First-principles data

Compound; Symmetry; Theory; Electronic contribution to the dielectric constant from r2SCAN; measured
hexagonal WRb₃O₄F; No. 186; r2SCAN; 2.44; -
rock salt ZnS; No. 225; r2SCAN; 8.61; ZnS (phase not stated): electronic permittivity = 5.14 (298 K)